DFT results

hexagonal Os3Ir2Cu3 (space group P-6m2) by DFT (r2SCAN) => G-modulus 144 GPa, Young's modulus 370 GPa
Al3SbO6 (space group P-3) by r2SCAN+rVV10 => G-modulus 53 GPa, Young's modulus 127 GPa
rhombohedral Tm3Co4Ni3B2 (space group R3m) by DFT-PBE => G-modulus 75 GPa, Young's modulus 193 GPa
tetragonal Cs2CuBr2Cl2 (space group I4/mmm) by r2SCAN+rVV10 => G-modulus 6 GPa, Young's modulus 15 GPa
monoclinic tungsten(IV) oxide (WO2) (space group P21) by DFT (r2SCAN) => G-modulus 140 GPa, Young's modulus 353 GPa
rhombohedral calcium nitride bromide (Ca2NBr) (space group R-3m) by r2SCAN+rVV10 => G-modulus 42 GPa, Young's modulus 104 GPa
orthorhombic TlAlCrF7 (space group Cmcm) by r2SCAN+rVV10 => G-modulus 35.4 GPa, Young's modulus 87.3 GPa
orthorhombic HoWB4 (space group Cmmm) by DFT-PBE => G-modulus 195.9 GPa, Young's modulus 456 GPa
orthorhombic BaPbAu2Se4 (space group I222) by r2SCAN+rVV10 => G-modulus 9 GPa, Young's modulus 25 GPa
TiNbO2 (space group R-3m) by DFT-PBE => G-modulus 110 GPa, Young's modulus 285 GPa
monoclinic FeSbSe (space group P21/c) by DFT (r2SCAN) => G-modulus 94 GPa, Young's modulus 222 GPa
orthorhombic TaRuP (space group Pnma), no spin by DFT (r2SCAN) => G-modulus 126 GPa, Young's modulus 330 GPa
L10 FeNi (space group P4/mmm) by DFT-PBE => G-modulus 91 GPa, Young's modulus 236 GPa
triclinic Na2BF3(BF4)2 (space group P1) by DFT (r2SCAN) => G-modulus 6.3 GPa, Young's modulus 17 GPa
cubic V3Mn4Sb (space group Im-3m) by DFT (r2SCAN) => G-modulus 74 GPa, Young's modulus 177 GPa
tetragonal KTaN2 (space group P4/nmm) by DFT (r2SCAN) => G-modulus 41 GPa, Young's modulus 104 GPa
orthorhombic ZrIrGe (space group Pnma) by DFT (r2SCAN) => G-modulus 97 GPa, Young's modulus 250 GPa
Tm5Ag12In3 (space group R-3m), no spin by DFT-PBE => G-modulus 16 GPa, Young's modulus 46 GPa
tetragonal LaIr2BeSi (space group P4/nmm) by DFT-PBE => G-modulus 46.3 GPa, Young's modulus 126 GPa
orthorhombic Be7B3O7N3 (space group Pmm2) by DFT-PBE => G-modulus 198 GPa, Young's modulus 470 GPa
CaFe2P2 (space group I4/mmm) by DFT (r2SCAN) => G-modulus 40 GPa, Young's modulus 99 GPa
rutile manganese(IV) oxide by r2SCAN+U => G-modulus 119 GPa, Young's modulus 307 GPa
orthorhombic TiCrBN (space group Cmcm) by DFT (r2SCAN) => G-modulus 227 GPa, Young's modulus 546 GPa
TlBiO2 (space group C2/c) by r2SCAN+rVV10 => G-modulus 15 GPa, Young's modulus 37 GPa